DFT results

HSE06 hybrid DFT gives Ca incorporated on the Si sublattice in 4H-silicon carbide (most stable geometry for each charge state) (remark: the spin is unsure; not checked against measurements) a (0/-1) charge transition level above the VBM at -1.5% hydrostatic volume change of 1.122 eV, a (0/-1) charge transition level above the VBM at +1.5% hydrostatic volume change of 1.095 eV, an ε(0/-1) − E_VBM at -2% biaxial (001) strain of 1.074 eV, an ε(0/-1) − E_VBM at +2% biaxial (001) strain of 0.965 eV, an ε(0/-1) − E_VBM for the lowest-energy orientation under [100] uniaxial stress at -1% strain of 1.049 eV and an ε(0/-1) − E_VBM for the lowest-energy orientation under [100] uniaxial stress at +1% strain of 1.061 eV. HSE06 hybrid DFT predicts that the H-Si pair (H_i–Si_Hf) in o-hafnium dioxide (space group Pca2_1) (most stable geometry for each charge state) (remark: not checked against measurements) has a (+1/-1) charge transition level above the VBM at -1.5% hydrostatic volume change of 3.755 eV, a (+1/-1) charge transition level above the VBM at +1.5% hydrostatic volume change of 3.580 eV, an ε(+1/-1) − E_VBM at -2% biaxial (001) strain of 3.837 eV, an ε(+1/-1) − E_VBM at +2% biaxial (001) strain of 3.532 eV, a thermodynamic transition level ε(+1/-1) relative to the valence band maximum, uniaxial stress along [100] giving -1% strain of 3.620 eV and a thermodynamic transition level ε(+1/-1) relative to the valence band maximum, uniaxial stress along [100] giving +1% strain of 3.711 eV. HSE06 hybrid DFT gives the P-C pair (P_Si–C_Si) in β-silicon nitride (space group P6_3/m) (most stable geometry for each charge state) (remark: the supercell may bias an open shell's anisotropy; its two charges lie on unlike sites or axes; not checked against measurements) a (+1/0) charge transition level above the VBM at -1.5% hydrostatic volume change of 3.078 eV, a (+1/0) charge transition level above the VBM at +1.5% hydrostatic volume change of 3.060 eV, an ε(+1/0) − E_VBM at -2% biaxial (001) strain of 2.498 eV, an ε(+1/0) − E_VBM for the lowest-energy orientation under [100] uniaxial stress at -1% strain of 3.045 eV and an ε(+1/0) − E_VBM for the lowest-energy orientation under [100] uniaxial stress at +1% strain of 3.205 eV. HSE06 hybrid DFT predicts that B on Si's site next to interstitial C in diamond cubic Si (space group Fd-3m) (in its lowest form at each charge) has a (+1/0) charge transition level above the VBM at -1.5% hydrostatic volume change of 0.145 eV, a (+1/0) charge transition level above the VBM at +1.5% hydrostatic volume change of 0.113 eV, an ε(+1/0) − E_VBM for the lowest-energy orientation under [110] uniaxial stress at -1% strain of 0.024 eV and an ε(+1/0) − E_VBM for the lowest-energy orientation under [110] uniaxial stress at +1% strain of 0.106 eV. HSE06 hybrid DFT predicts that an interstitial C atom in α-quartz silicon dioxide (most stable geometry for each charge state) (remark: the supercell may bias an open shell's anisotropy; not checked against measurements) has a (-1/-2) charge transition level above the VBM at -1.5% hydrostatic volume change of 6.880 eV, a (-1/-2) charge transition level above the VBM at +1.5% hydrostatic volume change of 6.879 eV, an ε(-1/-2) − E_VBM at -2% biaxial (001) strain of 6.912 eV, an ε(-1/-2) − E_VBM at +2% biaxial (001) strain of 6.837 eV, an ε(-1/-2) − E_VBM for the lowest-energy orientation under [100] uniaxial stress at -1% strain of 6.891 eV and an ε(-1/-2) − E_VBM for the lowest-energy orientation under [100] uniaxial stress at +1% strain of 6.853 eV. HSE06 hybrid DFT gives the vacancy-C pair (Vac_N–C_N) in wurtzite aluminum nitride (space group P6_3mc) (most stable geometry for each charge state) (remark: not checked against measurements) a (+1/0) charge transition level above the VBM at -1.5% hydrostatic volume change of 1.384 eV, a (+1/0) charge transition level above the VBM at +1.5% hydrostatic volume change of 1.522 eV, an ε(+1/0) − E_VBM at -2% biaxial (001) strain of 1.414 eV, an ε(+1/0) − E_VBM at +2% biaxial (001) strain of 1.489 eV, an ε(+1/0) − E_VBM for the lowest-energy orientation under [100] uniaxial stress at -1% strain of 1.451 eV and an ε(+1/0) − E_VBM for the lowest-energy orientation under [100] uniaxial stress at +1% strain of 1.457 eV.